First-principles data

the gas-phase reaction Ru(chd)(CO)2 + Si(OH)(NH2)3 → RuH(OSi(NH2)3)(chd)(CO)2, second reactant: a molecular model of a silanol on nitride; surface modeled: silicon nitride; chd: 1,3-cyclohexadiene by transition-state theory with Eckart tunneling on PW6B95-D3(BJ)//ωB97X-D3(BJ) (remark: not checked against measurements; part of the path wasn't followed, so the barrier may be higher) -> log10 of the rate constant in cm³ molecule⁻¹ s⁻¹ (100 °C, high-pressure limit) -28.7, log10 of the rate constant in cm³ molecule⁻¹ s⁻¹ (200 °C, high-pressure limit) -26.2, log10 of the rate constant in cm³ molecule⁻¹ s⁻¹ (300 °C, high-pressure limit) -24.5, log10 of the rate constant in cm³ molecule⁻¹ s⁻¹ (400 °C, high-pressure limit) -23.2
BaAu2Sn2 (space group P4/nmm), r2SCAN structure by r²SCAN+SOC + Boltzmann transport with a constant mean free path (remark: the same calculation in r2SCAN missed its lab check; so anisotropic that a polycrystal's value can lie far from the mean) -> ordinary weak-field Hall coefficient at 295 K (negative if electron-like) (field along a) 4.83 ×10⁻¹⁰ m³/C, ordinary weak-field Hall coefficient at 295 K (negative if electron-like) (field along c) -2.15 ×10⁻¹⁰ m³/C, ordinary weak-field Hall coefficient at 295 K (negative if electron-like) (averaged over directions) 2.50 ×10⁻¹⁰ m³/C
reaction Al(C2H5)3* → Al(C2H5)2* + C2H5* on Al-terminated θ-CuAl2(001) precovered with 1.1 dmap per nm², 1.83 nm² cell, dmap: 1-dimethylamino-2-propoxide by harmonic transition-state theory on RPBE//rev-vdW-DF2 (remark: it may split as it lands; the saddle has no imaginary mode on a rigid slab; the saddle is mainly another motion than the bond's breaking; may be too fast, as any rise to the separated fragments isn't counted) -> log10 of the forward rate constant in s⁻¹ (200 °C) 7.7, log10 of the forward rate constant in s⁻¹ (300 °C) 8.5, log10 of the forward rate constant in s⁻¹ (400 °C) 9.0
Sc-substituted wurtzite GaN (25% of all cation sites) with substitution limited to every second c-plane cation layer, stress-free, Ga36Sc12N48 cell by r²SCAN+rVV10 -> mean Bader charge of Ga 1.65 e, mean Bader charge of Sc 1.88 e, mean Bader charge of N -1.71 e